Simulation summary

(001) surface of anatase TiO₂, initially clean, following adsorption of 0.8 HCl nm⁻², 1.28 nm² slab cell; r2SCAN+rVV10 (remark: a rebuilt layer, which a real surface needn't reach; the starting surface has a lower form); ΔE_vac vs. the unmodified surface (referenced to the potential deep in the slab): 0.53 eV
SiOCN glass (H atomic fraction 11%, model stoichiometry Si₄₀O₄₀N₁₈C₁₀H₁₄), reaction Si-C + HCl → Si-Cl + H-C of one molecule with one Si-C bond, one 2.03 Å bond selected for a low-lying TS, attacked Si [1 O, 1 N, 2 C], leaving C [4 Si], angles 99°, 115°, 116° to the bond; PBE0-D3(BJ) on r2SCAN+rVV10 geometries (remark: barely checked against measurements; the glass is a bond-switching model; probably about 0.2 eV too low, to judge by coupled cluster on molecules; the highest of 2 saddles); reaction barrier measured from the free molecule and the empty glass: 0.94 eV; reaction barrier measured from the molecule's most stable state beside the bond: 1.51 eV